DFT results

r2SCAN run on (001) Tb2Pt9Ge3 surface (space group C2/c, no. 15) finished: surface energy = 1.4 J/m²
r2SCAN run on (10-11) BaPt3Cu2 surface (space group P6/mmm, no. 191) finished: surface energy = 1.5 J/m²
r2SCAN run on (10-14) BaCu4Ge2 surface (space group R-3m, no. 166) finished: surface energy = 0.9 J/m²
r2SCAN run on (120) Nb4MoSb4 surface (space group I4/m, no. 87) finished: surface energy = 0.9 J/m²
r²SCAN+rVV10 run on Cu2HgSnTe2Se2 (space group C2), (11-1) surface finished: surface energy = 0.5 J/m²
r2SCAN run on (010) FeAlO4 surface (space group P21/c, no. 14) finished: surface energy = 1.2 J/m²
r²SCAN+rVV10 run on (10-2) Bi7RhBr8 surface (space group P21/c, no. 14) finished: surface energy = 0.2 J/m²
r2SCAN run on (20-21) V2AlC MAX phase surface finished: surface energy = 2.4 J/m²